Computed values

Compound; System; Functional; Remark; Mean bond length ⟨r⟩ of the stretching bonds [Å]
hydroxylated monoclinic HfO2(-111), with 2.3 terminal OH and 2.3 bridging OH per nm²; band of the antisymmetric Si-Cl stretch of Cl bonded to Si (2 modes per cell) at the reacting site after the step O-H* + Si2Cl6 → O-Si(SiCl3)Cl2* + HCl (SiCl3 = trichlorosilyl), 1.3 nm² cell; rev-vdW-DF2; the product may have lower forms; 2.066